Computed values

According to r²SCAN, the (11-20) surface of BaVF6 (R-3) (3.7 Å film) has a largest local spin magnetic moment μ_spin of 0.966 Bohr magnetons.
At the HISS level, the (001) surface plane of neptunium monosulfide (NpS) (Fm-3m) (8.1 Å film) shows a largest local spin magnetic moment μ_spin of 3.535 Bohr magnetons.